compound  symmetry  functional  width of the hyperbolic range of photon energy [eV]  chroma C*  lightness L*  redness a*  yellowness b*  least plasma energy over polarisations [eV]
Cu₈Al₂Si  C2/m  DFT (r2SCAN)  0.00  4  81  4  2  6.81
DyCu₂P₂  P3̄m1  DFT (r2SCAN)  0.00  1  62  -1  1  4.83
NaLi₂Ga  Fm3̄m  DFT (r2SCAN)  0.00  36  74  35  7  5.92
Cu15Si4  I-43d  DFT (r2SCAN)  0.00  1  79  1  0.0  4.23